Computed values

Task: estimate the PBE result for Hf₃SnO₈ (Amm2, orthorhombic) (+2.4% (001) biaxial strain).
Answer: calculated E_g (direct) 2.701 eV

Q: What does PBE give for GaY₂N₃ (P3m1, trigonal)?
A: The calculated E_g (direct) is 1.049 eV.